Q: What does r2SCAN give for Au₈Zn₃In₂ in Cmmm?
A: The Vzz(In) is -9.30 ×10²¹ V/m², the EFG asymmetry (In) is 0.56, the In quadrupolar coupling constant CQ (absolute value) is 174 MHz and the highest nuclear quadrupole resonance frequency of indium is 28.2 MHz.

Q: What does r2SCAN give for Na₃AsS₃ (sodium thioarsenite) in P2₁3?
A: The Vzz(As) is -18.1 ×10²¹ V/m², the EFG asymmetry (As) is 0.00, the As quadrupolar coupling constant CQ (absolute value) is 136 MHz, the highest nuclear quadrupole resonance frequency of arsenic is 68.0 MHz, the Vzz(S) is 16.2 ×10²¹ V/m² and the EFG asymmetry (S) is 0.08.

Q: What does r²SCAN+U+rVV10 give for TlNiRhCl6 in P312?
A: The Vzz(Tl) is -9.86 ×10²¹ V/m², the EFG asymmetry (Tl) is 0.00, the Vzz(Ni) is 0.57 ×10²¹ V/m², the EFG asymmetry (Ni) is 0.00, the Ni quadrupolar coupling constant CQ (absolute value) is 2.24 MHz and the highest nuclear quadrupole resonance frequency of nickel is 1.12 MHz.

Task: estimate the r2SCAN result for BaAlSi in P6̄m2.
Answer: Vzz(Ba) -1.34 ×10²¹ V/m², EFG asymmetry (Ba) 0.00, Ba quadrupolar coupling constant CQ (absolute value) 7.62 MHz, highest nuclear quadrupole resonance frequency of barium 3.81 MHz, Vzz(Al) 0.48 ×10²¹ V/m² and EFG asymmetry (Al) 0.00